Crystal  Case  Theory  Remark  Transition-state energy relative to the adsorbed state [eV]  Transition-state energy relative to the separated reactants [eV]
methylated amorphous SiO2 (a model of SiOCH), with 2.8 Si-CH3 and 1.4 OH per nm², carrying the product of O-H* + Ru(dmbd)(CO)3 → O-Ru(CO)3(dmbd·H)*  reaction Ru(CO)3(dmbd·H)* + H2 → Ru(CO)2(dmbd·H)(H2)* + CO, supercell area of 1.45 nm²  rev-vdW-DF2//r²SCAN+rVV10  not checked against measurements; one patch of a glass that a learned potential made; the ligand could probably leave far faster unaided; the saddle may be that of another motion; the slab may have a lower form  1.37  1.29